DFT results

At the rev-vdW-DF2//r2SCAN+rVV10 level, the reaction N-SiH2I* + H → N-SiHI* + H2 (hydrogen abstraction by a radical; following N-H* + SiH2I2 → N-SiH2I* + HI; the grafted Si is bonded to one NH of the surface) on β-Si3N4(0001) surface with 6.0 NH2/nm² and 6.0 NH/nm² (1.50 nm² cell) (remark: not checked against measurements) shows an overall reaction energy ΔE (isolated reactants → isolated products) of -0.92 eV, a net energy change for adsorption plus surface reaction, starting from separated reactants and excluding product desorption of -0.99 eV and a gaseous product desorption energy of 0.07 eV.
At the r2SCAN+rVV10 level, the reaction O-H* + BCl3 → O-BCl2* + HCl on amorphous SiO2 with 4.1 OH/nm² (1.45 nm² cell) (remark: not checked against measurements; one patch of a glass that a learned potential made; the slab has a lower form) shows a reaction energy with the products still adsorbed, referenced to the separated reactants of -0.86 eV, an overall reaction energy, separated reactants to separated products of -0.47 eV and a by-product desorption energy of 0.40 eV.